Simulation summary

| Crystal | Space group | System | experimental value | Method | Result |
|---|---|---|---|---|---|
| NaLi$_{3}$Zn$_{2}$I$_{8}$ | P$\bar{4}$ | - | - | r2SCAN+rVV10 | cell volume per atom 36.2 Å3/atom |
| γ-GaSe | R3m | - | GaSe (phase not stated): formation enthalpy = -161.2 kJ/mol | optB86b-vdW | enthalpy of formation -0.56 eV per atom |
| Li$_{4}$Y$_{3}$Pd$_{4}$Sb$_{4}$ | P$\bar{4}$3m | - | - | a learned potential, at 300 K with vibrations, on a structure that the potential relaxed and DFT didn't | mean atomic volume at room temperature from a machine-learned force field with lattice vibrations 19.26 Å3/atom |
| Mg$_{3}$In$_{2}$N$_{4}$ | P$\bar{3}$m1 | - | - | r²SCAN | cell volume per atom 13.1 Å3/atom |
| Ca$_{2}$(O$_{2}$)F$_{2}$ | P$\bar{3}$m1 | - | - | r²SCAN | enthalpy of formation -3.11 eV per atom |
| AcGaO | P2$_{1}$/m | wavelength: 1064, thickness: 10 | - | r²SCAN | yellowness (b*) 2; CIE 1976 a,b chroma 4; solar absorption efficiency of a flat surface 62 %; T$_{vis}$ (daylight, 10 nm thick film) 39 %; width of the photon-energy interval showing hyperbolic behaviour 0.39 eV; ΔR between polarizations at 1064 nm 29 points |
| BaPbSn$_{2}$O$_{6}$ | R3 | - | - | HSE | theoretical direct band gap 4.07 eV; D$_{calc}$ 6.79 g/cm³; decomposition energy (negative if stable) 55 meV per atom |
| KBeAs | P6$_{3}$/mmc | - | - | an independent-particle absorption spectrum (r2SCAN, shifted to HSE06's gap) | ε$_{∞}$ (IPA) 6.15; variation of the optical absorption onset with polarisation 0.27 eV; theoretical blueshift of the optical absorption onset from the electronic band gap 0.77 eV |
| BaPtP | P-6m2 | - | - | r²SCAN | enthalpy of formation -1.19 eV per atom |
| α-SnO | P4/nmm | - | density = 6.446 g/cm³ (tetragonal, 273 K) | optB86b-vdW | D$_{calc}$ 6.31 g/cm³; decomposition energy (negative if stable) -31 meV per atom |
| LuZrReZn | P4mm | - | - | r2SCAN+rVV10 | D$_{calc}$ 11.34 g/cm³; crystal binding energy relative to isolated atoms 5.31 eV per atom; density of states at the Fermi level 0.74 per eV per atom |
| HfTiCl$_{4}$ | Cm | - | - | Boltzmann equation in r2SCAN+D4 | lattice thermal conductivity (κ$_{xx}$ + κ$_{yy}$ + κ$_{zz}$)/3 at room temperature (r2SCAN, BTE) 18.33 W/(m K); lowest directional κ$_{L}$ at room temperature (r2SCAN, phonon BTE) 1.16 W/(m K); off-diagonal share of the lattice thermal conductivity at room temperature from r2SCAN Boltzmann transport 0.0 % |